Crystal & Case & Functional & Q_Bader(Gd), mean [e] & Q_Bader(Hf), mean [e] & Q_Bader(Zr), mean [e] & Q_Bader(Nb), mean [e] & Q_Bader(O), mean [e] \\
\hline
gadolinium and niobium co-doped Hf₀.₅Zr₀.₅O₂, monoclinic P21/c polymorph, 12.5% and 12.5% of cation sites respectively & stress-free, Hf₁₂Zr₁₂Gd₄Nb₄O₆₄ SQS supercell, one configuration & r2SCAN+rVV10 & 2.19 & 2.72 & 2.68 & 2.87 & -1.33 \\